Calculated properties

* ordered Al0.5Ga1.5Te5 (P1): r²SCAN0 (remark: doubtful: it includes the strain energy of another functional's geometry) energy of mixing from Al2Te5 and Ga2Te5 in the C2/m structure 0.495 meV/atom